Computed values

triclinic Ni₃Mn₂WP₆O₂₄ in No. 1 | HSE06 hybrid DFT | calculated band gap: 0.57 eV
tetragonal hafnium silicon selenide (HfSiSe) in No. 129 | HSE06 hybrid DFT | calculated band gap: 0.00 eV
monoclinic C₉H₁₀O₄ in No. 4 | HSE06 hybrid DFT | calculated band gap: 4.76 eV
monoclinic CoSc₆Se₅ (cobalt scandium selenide) in No. 12 | HSE06 hybrid DFT | calculated band gap: 0.26 eV
C14H6BiClN2O4 in P-1 | HSE06 hybrid DFT | calculated band gap: 3.23 eV
La8P3OTe4 in R-3m | r²SCAN+rVV10 | calculated band gap: 0.00 eV
orthorhombic dicalcium ferrite (Ca₂Fe₂O₅) in No. 62 | HSE06 hybrid DFT | calculated band gap: 3.26 eV
rhombohedral Na₃Li₃HgBr₈ (sodium lithium mercury bromide) in No. 166 | r²SCAN+rVV10 | calculated band gap: 2.29 eV